Computed values

slab model of the monoclinic Hf₀.₅Zr₀.₅O₂ (1̄11) surface (P21/c, free-standing, 6 cation layers), Hf and Zr in alternate planes, 2×1 cell, bare, doped with 1 Si for Hf per 88 Å² cell, dopants in the outermost cation layer; LDA on r2SCAN+rVV10 geometries (remark: the same calculation in r2SCAN+rVV10 missed its lab check); silicon segregation energy ΔE_seg (zero at the film center, negative = more stable): -1.296 eV per Si
freestanding (010)-oriented HfO₂ thin film 6 cation layers thick, cut from the ferroelectric orthorhombic Pca2_1 phase, polar axis c, 2×1 cell, bare, doped with 1 Si for Hf per 53 Å² cell, dopants in the outermost cation layer at the face with the higher vacuum level before doping; LDA on r2SCAN+rVV10 geometries (remark: the same calculation in r2SCAN+rVV10 missed its lab check); silicon segregation energy ΔE_seg (zero at the film center, negative = more stable): -1.284 eV per Si